## WP in P-6m2, at 10 GPa
WC results
calculated energy gap: 0.00 eV
experimental value: WP (B31, Pnma) at ambient pressure: band gap 0 eV (a metal, no gap)

## chalcopyrite CdSnP2
PET-OMat-S (machine-learned potential) results
ΔHf: -0.11 eV/atom
experimental value: formation enthalpy -89.8 kJ/mol, or -0.233 eV/atom